Calculated properties

Q: What does DFT (r2SCAN) give for antimony impurity atoms dissolved in HfC (Fm-3m) (rich limits set by the pure elements or spontaneous vacancies, ignoring other compounds) (remark: this method missed its lab check; this route is in doubt)?
A: The equilibrium activation energy for diffusion by the Hf vacancy mechanism, relative to its most stable site (Hf-rich limit) is 12.92 eV and the equilibrium activation energy for diffusion by the Hf vacancy mechanism, relative to its most stable site (C-rich limit) is 10.23 eV.

Task: estimate the hybrid DFT (HSE06) result for Pt substituting for Zr in monoclinic ZrO2 (P21/c) (net spin 1 μB at charge -3 and 0 μB at charge -4, in a metastable form at charge -3) (remark: it has rearranged away from the named sites; one charge is never the lowest (negative U)).
Answer: transition level (3-/4-) above E_v 3.60 eV and transition level (3-/4-) below E_c 1.69 eV

Q: What does DFT (r2SCAN) give for a freestanding 0.42-nm-diameter nanowire oriented along the [110] direction of TaC (Fm-3m) (4 atoms per repeat, as Ta2C2) (remark: magnetic here, unlike the bulk, perhaps spuriously)?
A: The average bond length change upon relaxation from the ideal cut is -10.2 % and the maximum wire width measured from nucleus to nucleus is 2.4 angstrom.

Q: What does ωB97M-V//ωB97X-D3(BJ) give for the gas-phase ion-pair formation e⁻ + MnCp(C2Me2)(CO) → Mn(C2Me2)(CO)⁺ + Cp⁻ + e⁻ (C2Me2: 2-butyne) (remark: not checked against measurements; a ground state's spin is unsure)?
A: The 0 K thermochemical threshold energy is 7.15 eV.

Task: estimate the DFT (r2SCAN) result for an O atom (bonded to 1 Ga and 3 Zn; to 1 Ga and 2 Zn without the defect; 2.88 Å from the defect) at an O vacancy with one H 2.8 Å away (charge -1; as H on metal; the missing O was bonded to 2 In, 1 Ga and 1 Zn; the metals nearest to the vacant site are In at 1.5 Å, In at 2.1 Å, Zn at 2.2 Å, Ga at 2.2 Å and Ga at 3.4 Å) in a-In–Ga–Zn–O with cation ratio In:Ga:Zn = 3:1:2 (remark: such values missed their lab check; a learned potential made the glass; metals trap two of the electrons, and in HSE06 such forms are almost never as stable as charge +1).
Answer: ¹⁷O quadrupolar coupling constant C_Q -3.57 MHz and electric-field-gradient (EFG) asymmetry η 0.52

Task: estimate the ωB97X-D3(BJ) result for the transition state of the gas-phase protolysis Sn(CH3)3I + HI → Sn(CH3)2I2 + CH4 (singlet path).
Answer: imag. freq. (abs. value) 1156 cm-1 and Hirshfeld charge of the first reactant fragment 0.19 e

Q: What does RPBE//rev-vdW-DF2 give for CH3CH2I* → CH2CH2I* + H* on Rh(111) precovered with 6.0 Cl/nm² (1.01 nm² cell)?
A: The activation energy from the adsorbed reactant is 1.69 eV, the E_a of the reverse step, with the products adsorbed apart as the reference is 0.50 eV and the coverage-induced shift of the transition-state energy from its clean-surface value, both relative to the gas phase is 1.78 eV.

Q: What does HSE06 ΔSCF give for a Si atom (bonded to 1 O at 1.77 Å, 2 Si at 2.42 to 2.43 Å and 1 Hf at 3.08 Å; 1.3 Å from the defect's centre; 0.1 Å into the Si from the interface) at an O vacancy (charge 0; 1.0 Å into the amorphous HfO2 from the interface) in a stack of HfO2 on Si(001) (remark: atoms' shifts narrowly missed their lab check; one small model of the interface; the frozen core made Si's shifts 12% too large in test molecules)?
A: The E_B(Si 2p, with defect) − E_B(Si 2p, same atom without defect) is -0.99 eV.

Task: estimate the transition-state theory on rev-vdW-DF2//r2SCAN+rVV10 result for the reaction O-H* + FeCp2 → O-Fe(C5H5)* + CpH (first ligand exchange) on α-Al2O3(0001), hydroxylated, 15.3 bridging OH groups/nm² (1.37 nm² cell) (remark: r2SCAN+rVV10 missed its lab check on barriers; a spin crossing wasn't calculated; its electronic state is in doubt).
Answer: log10(k/s⁻¹) from the adsorbed state at 100 °C -37.1, log10(k/s⁻¹) from the adsorbed state at 200 °C -26.2, log10(k/s⁻¹) from the adsorbed state at 300 °C -19.1 and log10(k/s⁻¹) from the adsorbed state at 400 °C -14.1

Q: What does PBEsol on r2SCAN geometries give for Au interstitial in a-InGaZnO4 (charge +1, mean over cells) (remark: not checked against measurements; a learned potential made the glass)?
A: The diffusion barrier for 10 Å of travel starting at the global-minimum site is 2.35 eV.

Task: estimate the ωB97M-V//ωB97X-D3(BJ) result for the gas-phase formation of TiI4 and HF from TiFI3 and HI by protonolysis.
Answer: Eckart transmission coefficient for the highest-energy transition state at 100 °C 1.6, Eckart transmission coefficient for the highest-energy transition state at 200 °C 1.3, Eckart transmission coefficient for the highest-energy transition state at 300 °C 1.2 and Eckart transmission coefficient for the highest-energy transition state at 400 °C 1.1

Q: What does detailed balance with unit sticking on rev-vdW-DF2 give for Al(Me-amd)(C2H5)2 adsorbed on Al-terminated RuAl(100) (Me-amd: N,N'-dimethylacetamidinate) (remark: this method missed its lab check on binding energies)?
A: The log10 k_des(200 °C) in s⁻¹ is 2.0.